Calculated properties

* orthorhombic ZnGeN₂ (Pna2₁, no. 33): PBE+D3 hole effective mass (harmonic mean over directions) 0.449 m_e